Crystal	Theory	Remark	Result
glassy AsSe (atomic ratio As:Se = 31:69)	r2SCAN with HSE06's shift	a learned potential made the glass; this method failed a lab check: Tauc gap, between like materials	calculated Tauc band gap 1.56 eV
glassy Si–Y–Al–B–O (21.1 at.% Si, 7.5 at.% Y, 3.6 at.% Al, 3.6 at.% B and 64.2 at.% O)	r2SCAN with HSE06's shift	a learned potential made the glass	calculated Tauc band gap 6.65 eV; index of refraction at 633 nm 1.615
amorphous Ge16Sb9Se50Te25	r2SCAN with HSE06's shift	a learned potential made the glass	index of refraction at 1550 nm 2.982
glassy SbSeS (atomic ratio Sb:Se:S = 50:27:23)	DFT-r2SCAN	a learned potential made the glass	static dielectric constant 25.6
glassy Si–Al–O (21.4 at.% Si, 14.3 at.% Al and 64.3 at.% O)	r2SCAN+rVV10	a learned potential made the glass	mass density ρ_m 2.418 g/cm³; Young modulus 77.6 GPa; avg. CN of cations 4.08; mean bond distance 1.687 Å; E_form -3.01 eV atom⁻¹
amorphous Fe60Al19B14Si7	DFT-r2SCAN	a learned potential made the glass	mass density ρ_m 6.128 g/cm³; mean coordination number 12.2; mean bond distance 2.524 Å; E_form -0.0608 eV atom⁻¹
glassy Bi–Pb–O (26.5 at.% Bi, 16.9 at.% Pb and 56.6 at.% O)	r2SCAN+rVV10	a learned potential made the glass	mass density ρ_m 8.443 g/cm³; Young modulus 33.2 GPa; avg. CN of cations 4.43; mean bond distance 2.269 Å; E_form -1.24 eV atom⁻¹
glassy Si–B–O–N (31.1 at.% Si, 6.4 at.% B, 43.7 at.% O and 18.7 at.% N)	DFT-r2SCAN	a learned potential made the glass	static dielectric constant 5.00
glassy GaGeSbSe (atomic ratio Ga:Ge:Sb:Se = 28:22:5:45)	r2SCAN with HSE06's shift	a learned potential made the glass	index of refraction at 1550 nm 3.601
amorphous Si36B35Na29 oxide	r2SCAN with HSE06's shift	a learned potential made the glass	calculated Tauc band gap 6.58 eV; index of refraction at 633 nm 1.444
amorphous H50B18N18Si14 at 1.969 g/cm³	DFT-r2SCAN	a learned potential made the glass	static dielectric constant 7.02
amorphous B38Y34Si28 oxide	DFT-r2SCAN	a learned potential made the glass	static dielectric constant 8.57
amorphous Si76La24 oxide	DFT-r2SCAN	a learned potential made the glass	static dielectric constant 7.68
glassy Si–Ca–O (31 at.% Si, 3.4 at.% Ca and 65.5 at.% O)	DFT-r2SCAN	a learned potential made the glass	static dielectric constant 4.66
glassy GeTe (atomic ratio Ge:Te = 13:87)	r2SCAN with HSE06's shift	a learned potential made the glass	index of refraction at 1550 nm 4.818
glassy Al–Si–O–N (29.8 at.% Al, 12.8 at.% Si, 31.6 at.% O and 25.8 at.% N)	DFT-r2SCAN	a learned potential made the glass	static dielectric constant 8.79
glassy GaGeS (atomic ratio Ga:Ge:S = 15:34:51)	a learned potential	-	ρ_mass 3.563 g/cm³; number density 41.66 atoms/nm³; mean coordination number 3.086
glassy Si–O–N (38.5 at.% Si, 30.8 at.% O and 30.8 at.% N)	DFT-r2SCAN	a learned potential made the glass	static dielectric constant 5.96
glassy In–Ga–Hf–O (31.3 at.% In, 6.3 at.% Ga, 2 at.% Hf and 60.4 at.% O)	r2SCAN+rVV10	a learned potential made the glass	mass density ρ_m 6.789 g/cm³; Young modulus 111 GPa; avg. CN of cations 5.44; mean bond distance 2.120 Å; E_form -1.93 eV atom⁻¹
amorphous Si52La38Ti10 oxide	DFT-r2SCAN	a learned potential made the glass	static dielectric constant 12.3
non-crystalline NiMoB (atomic ratio Ni:Mo:B = 56:21:23)	DFT-r2SCAN	a learned potential made the glass	mass density ρ_m 8.735 g/cm³; mean coordination number 11.8; mean bond distance 2.449 Å; E_form -0.0573 eV atom⁻¹
glassy GaGeS (atomic ratio Ga:Ge:S = 15:21:64)	a learned potential	-	ρ_mass 2.938 g/cm³; number density 38.27 atoms/nm³; mean coordination number 2.814
amorphous Hf40Al30Zr16Ta14 oxide	DFT-r2SCAN	a learned potential made the glass	static dielectric constant 17.0
glassy C:H (75 at.% C and 25 at.% H, ρ = 2.653 g/cm³)	r2SCAN+rVV10	a learned potential made the glass	Young modulus 472 GPa; mean coordination number 3.61; mean bond distance 1.502 Å; E_form 0.355 eV atom⁻¹; hydrostatic pressure 18 GPa
glassy Si–Al–Zr–O–N (19.5 at.% Si, 14.7 at.% Al, 6.5 at.% Zr, 29.6 at.% O and 29.6 at.% N)	DFT-r2SCAN	a learned potential made the glass	static dielectric constant 10.9
glassy Si–B–O–N (22.4 at.% Si, 19 at.% B, 29.3 at.% O and 29.3 at.% N)	r2SCAN with HSE06's shift	a learned potential made the glass	calculated Tauc band gap 5.20 eV; index of refraction at 633 nm 1.715
glassy BC (atomic ratio B:C = 5:95, ρ = 3.021 g/cm³)	r2SCAN+rVV10	a learned potential made the glass	Young modulus 662 GPa; mean coordination number 3.71; mean bond distance 1.539 Å; E_form 0.600 eV atom⁻¹; hydrostatic pressure 1.5 GPa
a-Si13Sb56Te31 (at.%)	r2SCAN+rVV10	a learned potential made the glass	mass density ρ_m 5.612 g/cm³; Young modulus 25.6 GPa; mean coordination number 2.93; mean bond distance 2.793 Å; E_form 0.0854 eV atom⁻¹
glassy BCN:H (44 at.% B, 7 at.% C, 41 at.% N and 8 at.% H, ρ = 2.928 g/cm³)	r2SCAN with HSE06's shift	a learned potential made the glass; this method failed a lab check: refractive index	index of refraction at 633 nm 2.226
glassy Si–O–N (38.4 at.% Si, 31.4 at.% O and 30.2 at.% N)	DFT-r2SCAN	a learned potential made the glass	static dielectric constant 6.10
glassy SiC1.25N1.321 (ρ = 3.314 g/cm³)	r2SCAN+rVV10	a learned potential made the glass	Young modulus 363 GPa; mean coordination number 3.54; mean bond distance 1.655 Å; E_form -0.298 eV atom⁻¹; hydrostatic pressure 15 GPa
glassy Al–Ta–Hf–O (23 at.% Al, 10.3 at.% Ta, 2.1 at.% Hf and 64.5 at.% O)	r2SCAN with HSE06's shift	a learned potential made the glass	calculated Tauc band gap 5.08 eV; index of refraction at 633 nm 1.870